Simulation summary

Formula & Symmetry & Case & Theory & Remark & Result \\
\hline
InTi2N & R-3m & - & rev-vdW-DF2 & - & density of states within about 0.2 eV of the Fermi level 0.676 states/eV per atom; mean Fermi velocity 2.556 10⁵ m/s \\
HgCd3S3Se & Pm & - & GGA-PBEsol & - & volume 26 Å³ per atom \\
In2RuHf3 & P4/mmm & - & r²SCAN & - & density of states within about 0.2 eV of the Fermi level 0.653 states/eV per atom; Drude plasma energy (mean over directions) 3.455 eV; Drude plasma energy (in the basal plane) 3.665 eV; Drude plasma energy (along c) 2.991 eV; resistivity times mean free path, ρλ (mean over directions) 16.28 10⁻¹⁶ Ω m²; resistivity times mean free path, ρλ (in the basal plane) 14.74 10⁻¹⁶ Ω m² \\
SnPt2Ba2SbGe4 & Amm2 & - & PET-OMAD-S (machine-learned potential) & - & energy of formation -0.7 eV per atom \\
MgCd2Se3 & Cmc21 & +2% biaxial strain in the (001) plane & HSE & - & lattice constant a 13.17 Å; lattice constant b 7.602 Å; lattice constant c 6.887 Å; density 4.684 g/cm³; mean distance to the nearest neighbour 2.622 Å; shortest distance from Cd to its first shell of neighbours 2.673 Å \\
AgNi2Pt3 & P4/mmm & - & MS0 & - & density of states within about 0.2 eV of the Fermi level 0.650 states/eV per atom; spin polarisation near the Fermi level -43.45 %; largest spin moment on one atom 1.103 μB \\
HfTiOS & P63mc & - & GGA-PBEsol & - & energy of formation -1.9 eV per atom \\
FeLaBa2O6 & Fm-3m & - & GGA-PBEsol & not the ground state; doubtful: two programs disagree under PBEsol & lowest optical phonon at the zone centre (negative if imaginary) -26.75 cm⁻¹ \\